Al2ZnAgSc4 [R-3m, #166] by DFT-r2SCAN => Ag-site Vzz 0.27 ×10²¹ V/m², EFG asymmetry (Ag) 0.00, Zn-site Vzz -0.16 ×10²¹ V/m², EFG asymmetry (Zn) 0.00, Zn quadrupolar coupling constant CQ (absolute value) 0.476 MHz, frequency of the uppermost Zn NQR line 0.143 MHz